{"formula": "chlorinated monoclinic HfO2(-111) (2.3 terminal Cl nm⁻², 6.9 bridging Cl nm⁻²)", "case": "one impact of a neutral 50 eV Ar atom, incident along the normal, aimed at a point 0.1 Å from the highest Hf atom, on a line that passes 0.10 Å from Hf at the top and 1.27 Å from O 1.5 Å below the top, slab at 0 K, depths below the host's highest atom, negative above it", "xc": "r2SCAN molecular dynamics", "remark": "one trajectory, not a mean", "distance between the projectile and the closest atom at time 26 fs [Å]": 1.41, "distance between the projectile and the closest atom at time 33.8 fs [Å]": 2.18, "distance between the projectile and the closest atom at time 40.7 fs [Å]": 2.46, "distance between the projectile and the closest atom at time 47.4 fs [Å]": 2.85, "distance between the projectile and the closest atom at time 60.6 fs [Å]": 3.68, "distance between the projectile and the closest atom at time 67.1 fs [Å]": 4.00}
{"formula": "chlorine-terminated silicon (100) in the 2×1 reconstruction (one Cl at each end of every dimer)", "case": "one impact of a neutral 25 eV Xe atom, incident along the surface normal, aim point 0.1 Å from the topmost Si, trajectory 0.75 Å from Cl (1.9 Å above the top) and 0.10 Å from a top Si, T = 0 K, depth measured down from the topmost host atom (negative above)", "xc": "r2SCAN molecular dynamics", "remark": "one trajectory, not a mean", "distance between the projectile and the closest atom at time 63.2 fs [Å]": 2.93, "distance between the projectile and the closest atom at time 81.3 fs [Å]": 2.90, "distance between the projectile and the closest atom at time 201.2 fs [Å]": 3.13, "distance between the projectile and the closest atom at time 363.2 fs [Å]": 3.05, "distance between the projectile and the closest atom at time 459.2 fs [Å]": 3.98, "distance between the projectile and the closest atom at time 579.2 fs [Å]": 4.40}
{"formula": "bare TiN(100)", "case": "one impact of a neutral 15 eV Ar atom, incident along the normal, aimed at a point 0.1 Å from the highest atom, which is N, on a line that passes 0.10 Å from N at the top and 0.10 Å from Ti 2.2 Å below the top, slab at 0 K, depths below the host's highest atom, negative above it", "xc": "r2SCAN molecular dynamics", "remark": "one trajectory, not a mean", "distance between the projectile and the closest atom at time 67.3 fs [Å]": 2.86, "distance between the projectile and the closest atom at time 81.2 fs [Å]": 3.31, "distance between the projectile and the closest atom at time 93.8 fs [Å]": 3.33, "distance between the projectile and the closest atom at time 107.2 fs [Å]": 3.33, "distance between the projectile and the closest atom at time 120.3 fs [Å]": 3.71}